Calculated properties

Task: estimate the RPBE on r²SCAN geometries result for Ga dissolved in NiSi in Pnma (rich conditions defined by equilibrium with the elemental solids or by vacancy formation energies falling to zero, other intermetallic or compound phases disregarded) (remark: not checked against measurements).
Answer: equilibrium activation energy of diffusion as an interstitial, from its most stable site (Ni-rich) 4.58 eV and equilibrium activation energy of diffusion as an interstitial, from its most stable site (Si-rich) 3.65 eV

Task: estimate the optB86b-vdW on r²SCAN geometries result for Mo dissolved in TiB$_2$ in P6/mmm (rich conditions defined by equilibrium with the elemental solids or by vacancy formation energies falling to zero, other intermetallic or compound phases disregarded) (remark: not checked against measurements; may not be converged with the cell's size; this route is in doubt).
Answer: equilibrium activation energy of diffusion as an interstitial, from its most stable site (Ti-rich) 11.45 eV and equilibrium activation energy of diffusion as an interstitial, from its most stable site (B-rich) 14.74 eV